Calculated properties

LaMgON in Pmc21 / r2SCAN / nearest-neighbour bond length d(Mg–O): 1.99 Å / nearest-neighbour bond length d(Mg–N): 2.17 Å / nearest-neighbour bond length d(La–O): 2.33 Å
AgBO2 in Cc / r2SCAN / electronic band gap at the r2SCAN level without SOC: 1.69 eV
Li2BaZrF8 in I-4 / r2SCAN / volume: 13.1 Å3/atom
TaNb2Si2 in P4/mbm / r2SCAN / imaginary dielectric function ε_2 (interband only) at 0.5 eV: 57 / imaginary dielectric function ε_2 (interband only) at 0.75 eV: 39 / imaginary dielectric function ε_2 (interband only) at 1 eV: 39 / imaginary dielectric function ε_2 (interband only) at 1.25 eV: 29 / imaginary dielectric function ε_2 (interband only) at 1.5 eV: 28 / imaginary dielectric function ε_2 (interband only) at 2 eV: 23
Sr2AuZnSn2 in P-6m2 / r2SCAN / bulk modulus: 46 GPa
Li2HfO3 in C2/c / r²SCAN shifted to the HSE06 gap / RI at 589 nm (almost normal to the bc plane): 1.89 / refractive index along the b axis at 589 nm: 1.91 / refractive index at 589 nm at 5° to the c axis: 1.95
FeIn2SbO7 in Imma / r2SCAN / average spin moment per Fe atom including induced moments: 4.89 μ_B
LaRu2GeC in Cmcm / r2SCAN / elastic constant C44: 43.8 GPa / elastic constant C55: 94.9 GPa / elastic constant C66: 67.7 GPa
Li2SrNpBr8 in P-1 / r²SCAN+rVV10 / m_e* (6° from c*): 9.0 m₀ / electron effective mass at 12° from [1−10]: 17 m₀
Na6U2Mo4O21 in P-1 / HSE06 / computed bandgap: 4.09 eV
Fe3Al in P2/m / r2SCAN / DOS(E_F): 0.44 per eV per atom
CsLiMnCl6 in P312 / r²SCAN+U+rVV10 / saturation magnetization: 0.13 T
RbNb(AsO4)2 in C2/m / r2SCAN / arsenic 4p occupation number per atom: 1.2 / VBM-referenced center of mass of the occupied As 4p partial DOS: -4.47 eV / oxygen 2p occupation number per atom: 4.9 / VBM-referenced center of mass of the occupied O 2p partial DOS: -2.28 eV
Y3Mg2Au3Zn in Amm2 / r2SCAN / enthalpy of formation: -0.74 eV atom⁻¹
Sr2SmCu2TaO8 in P4/mmm / r²SCAN+U / nearest-neighbour bond length d(Cu–O): 1.96 Å / nearest-neighbour bond length d(Ta–O): 1.96 Å / nearest-neighbour bond length d(Sm–O): 2.46 Å / nearest-neighbour bond length d(Sr–O): 2.79 Å
Tl2SeO4 in P212121 / HSE06 / computed bandgap: 4.60 eV
CoRh6Pt in C2/m / r2SCAN / bare plasma frequency ω_pl: 3.85 eV / RMS Fermi velocity: 2.50 ×10⁵ m/s / ρλ: 9.41 ×10⁻¹⁶ Ω m² / minimum plasma energy ħω_p: 3.58 eV / maximum plasma energy ħω_p: 4.08 eV / ρλ product along the best axis: 8.66 ×10⁻¹⁶ Ω m²
La3CoO7 in Cmcm / r²SCAN+U / ρλ along the worst axis: 189 ×10⁻¹⁶ Ω m² / transport spin polarization: 36 %
Gd5Mg3 in P4/mmm / r2SCAN / gadolinium 5d density of states at the Fermi energy per eV per gadolinium atom: 0.78 / gadolinium 4f density of states at the Fermi energy per eV per gadolinium atom: 0.033
Ca2AgWO6 in P21/c / r2SCAN / valence-band separation E_v1 − E_v2 within the VBM spin channel: 0.00 eV
C4N5S3 in P-1 / HSE06 / computed direct band gap: 1.26 eV
CsNpBr4 in Cmcm / r²SCAN+U / average atomic basin volume of cesium from Bader analysis: 41.1 Å3 / average atomic basin volume of neptunium from Bader analysis: 22.3 Å3 / average atomic basin volume of bromine from Bader analysis: 43.6 Å3
Ca3ZnAl3Si2 in P-62m / r2SCAN / hyperbolic spectral bandwidth Δ(ħω): 0.00 eV / interband ε_2 averaged over 800–2500 nm: 23
K3Ba2AmO6 in C2/m / r2SCAN / enthalpy of formation: -2.37 eV atom⁻¹